Computed values

Formula  Symmetry  System  Functional  Remark  Result
manganese tin selenide (Mn₂SnSe₄)  P2/m, no. 10  -  PBEsol+DMFT  -  highest long-lived on-site d-electron moment in the paramagnetic (PM) phase 4.801 μB; maximum instantaneous local moment of a d shell 4.822 μB
CuAu-type NbIr  -  -1% [100] uniaxial strain  PBEsol+DMFT  -  highest long-lived on-site d-electron moment in the paramagnetic (PM) phase 0.072 μB; maximum instantaneous local moment of a d shell 1.713 μB; QP mass enhancement 1.072
hexagonal InFeO3  P63/mmc  at 6 GPa  PBEsol+DMFT  not the ground state  highest long-lived on-site d-electron moment in the paramagnetic (PM) phase 4.662 μB; maximum instantaneous local moment of a d shell 4.692 μB
MnP-type vanadium monosulfide  -  shear strain of +1.5% between the [001] and [100] directions  PBEsol+DMFT  -  highest long-lived on-site d-electron moment in the paramagnetic (PM) phase 0.394 μB; maximum instantaneous local moment of a d shell 1.881 μB; QP mass enhancement 1.470
V-Au compound VAu₄  I4/mmm, no. 139  (001) in-plane biaxial strain of +1.5%  PBEsol+DMFT  -  highest long-lived on-site d-electron moment in the paramagnetic (PM) phase 1.847 μB; maximum instantaneous local moment of a d shell 2.566 μB; QP mass enhancement 2.969
AlVO4  Cmcm  -  PBEsol+DMFT  -  highest long-lived on-site d-electron moment in the paramagnetic (PM) phase 0.000 μB; maximum instantaneous local moment of a d shell 1.474 μB
Ti2AuAg3  P4mm  -  PBEsol+DMFT  -  highest long-lived on-site d-electron moment in the paramagnetic (PM) phase 0.575 μB; maximum instantaneous local moment of a d shell 1.763 μB; QP mass enhancement 1.655
Co₂GeS₄  I4̄2m, no. 121  in the Mn₂GeS₄ lattice  PBEsol+DMFT  -  highest long-lived on-site d-electron moment in the paramagnetic (PM) phase 2.645 μB; maximum instantaneous local moment of a d shell 2.728 μB
Ta-W-Mo compound Ta₂W₄Mo  R3̄m, no. 166  -  PBEsol+DMFT  -  highest long-lived on-site d-electron moment in the paramagnetic (PM) phase 0.052 μB; maximum instantaneous local moment of a d shell 1.706 μB; QP mass enhancement 1.011
tungsten titanium carbide (WTi₄C₅)  I4/m, no. 87  -  PBEsol+DMFT  -  highest long-lived on-site d-electron moment in the paramagnetic (PM) phase 0.054 μB; maximum instantaneous local moment of a d shell 1.498 μB; QP mass enhancement 1.044
chromium(II) selenide (CrSe)  P6₃/mmc, no. 194  -  PBEsol+DMFT  not the ground state  highest long-lived on-site d-electron moment in the paramagnetic (PM) phase 3.764 μB; maximum instantaneous local moment of a d shell 3.934 μB
strontium palladium silver nitride (Sr₂PdAgN)  P4/mmm, no. 123  -  PBEsol+DMFT  -  highest long-lived on-site d-electron moment in the paramagnetic (PM) phase 0.009 μB; maximum instantaneous local moment of a d shell 0.641 μB; QP mass enhancement 1.010
titanium iridium bismuth antimonide (Ti₂Ir₂BiSb)  P4̄m2, no. 115  in the Hf₂Ir₂BiSb lattice  PBEsol+DMFT  -  highest long-lived on-site d-electron moment in the paramagnetic (PM) phase 0.040 μB; maximum instantaneous local moment of a d shell 1.581 μB
Au-Pd compound AuPd₂  Immm, no. 71  -  PBEsol+DMFT  -  highest long-lived on-site d-electron moment in the paramagnetic (PM) phase 0.100 μB; maximum instantaneous local moment of a d shell 0.673 μB; QP mass enhancement 1.165
Ti-Rh-Co compound TiRhCo₄  F4̄3m, no. 216  -  PBEsol+DMFT  -  highest long-lived on-site d-electron moment in the paramagnetic (PM) phase 0.663 μB; maximum instantaneous local moment of a d shell 1.607 μB; QP mass enhancement 1.931
Zr₄Ti₄Si₃Ge  I4mm, no. 107  -  PBEsol+DMFT  -  highest long-lived on-site d-electron moment in the paramagnetic (PM) phase 0.305 μB; maximum instantaneous local moment of a d shell 1.659 μB; QP mass enhancement 1.260
alpha-Sr2CrO4  I4/mmm  -  PBEsol+DMFT  -  highest long-lived on-site d-electron moment in the paramagnetic (PM) phase 1.804 μB; maximum instantaneous local moment of a d shell 2.300 μB; QP mass enhancement 3.455
Ta-V compound Ta₄V₃  P6/mmm, no. 191  -  PBEsol+DMFT  -  highest long-lived on-site d-electron moment in the paramagnetic (PM) phase 0.208 μB; maximum instantaneous local moment of a d shell 1.862 μB; QP mass enhancement 1.130
Mn-Au compound MnAu₂  I4/mmm, no. 139  in the TiAu₂ lattice  PBEsol+DMFT  -  highest long-lived on-site d-electron moment in the paramagnetic (PM) phase 3.911 μB; maximum instantaneous local moment of a d shell 3.997 μB
La2AgNiSb2  P-6m2  -  PBEsol+DMFT  -  highest long-lived on-site d-electron moment in the paramagnetic (PM) phase 0.074 μB; maximum instantaneous local moment of a d shell 0.976 μB; QP mass enhancement 1.089
LiCo2Ge  Fm-3m  -  PBEsol+DMFT  -  highest long-lived on-site d-electron moment in the paramagnetic (PM) phase 0.146 μB; maximum instantaneous local moment of a d shell 1.365 μB; QP mass enhancement 1.467
YTiBr₂Cl₄  P1, no. 1  -  PBEsol+DMFT  -  highest long-lived on-site d-electron moment in the paramagnetic (PM) phase 0.996 μB; maximum instantaneous local moment of a d shell 1.407 μB
Mn-Co-Ga compound MnCo₂Ga₃  P4/mmm, no. 123  (110) in-plane biaxial strain of -3.6%  PBEsol+DMFT  -  highest long-lived on-site d-electron moment in the paramagnetic (PM) phase 2.422 μB; maximum instantaneous local moment of a d shell 2.887 μB
Ti-In compound Ti₃In  Pm3̄n, no. 223  -  PBEsol+DMFT  -  highest long-lived on-site d-electron moment in the paramagnetic (PM) phase 0.272 μB; maximum instantaneous local moment of a d shell 1.687 μB; QP mass enhancement 1.306